Simulation summary

clean (0001) surface of cobalt, surface Co atom (bonded to 9 Co, and to Al of the adsorbate; level with the adsorbate-free surface's top heavy atom; one of 3 alike) beside reacted AlEt3 (split into C4H10Al (on Co) and C2H5 (on Co)), areal coverage of 1.19 per square nanometer by r²SCAN on r²SCAN+rVV10 geometries (remark: other products may be lower) → Bader atomic charge q(Co) in the electronic ground state -0.39 e, net Bader charge of the core-ionized cobalt atom, core-hole charge included -0.39 e, Co atomic spin moment (ground state) 1.70 μ_B, local spin moment ms(Co) with the core hole present 0.42 μ_B
bare CoSi2(111), ending in a Si-Co-Si trilayer, surface Co atom (bonded to 7 Si, and to S of the adsorbate; 0.4 Å below the adsorbate-free surface's top heavy atom) beside reacted SF4 (split into FS (on Co and Si) and 3 × F (on Si)), coverage 0.91 per nm² by r²SCAN on r²SCAN+rVV10 geometries (remark: other products may be lower) → Bader atomic charge q(Co) in the electronic ground state -0.83 e, net Bader charge of the core-ionized cobalt atom, core-hole charge included -0.58 e
Co adatom on freestanding pristine h-BN monolayer, biaxially stretched by 6%, relaxed adsorption geometry by r²SCAN+rVV10 → QTAIM charge of Co 0.16 e, Hirshfeld atomic spin moment, Co 2.77 μ_B, net spin moment 3 μ_B, minimum Co–B distance 2.29 Å, minimum Co–N distance 2.31 Å
cubic ruthenium aluminide [Pm-3m], Co_Ru at the unstable stacking fault (USF) of the [001](110) slip system by r2SCAN (remark: this method probably overstates the magnetism) → net atomic charge of Co from Bader analysis, site nearest the fault plane -0.81 e, distance between cobalt and its closest atom, for Co on the site nearest the fault plane 2.454 Å, net atomic charge of Co from Bader analysis, far from the fault -1.19 e, shortest bond length of Co in the bulk-like region away from the fault 2.55 Å